First-principles data

DFT (r2SCAN) gives Co4AgRu5 (P4/mmm) (on the lattice of Co4AgAl5) a DOS within ~0.2 eV of E$_{F}$ of 1.299 states/eV per atom, a spin polarization near E$_{F}$ of 16.41 % and a largest local magnetic moment (spin contribution) of 2.009 μB.